{"formula": "Na3Ba3BiP2", "sg": "P-6, #174", "xc": "HSE03", "remark": "doubtful: it includes the strain energy of another functional's geometry", "energy of mixing from NaBaP and NaBaBi in the P-62m structure [meV/atom]": 27.56}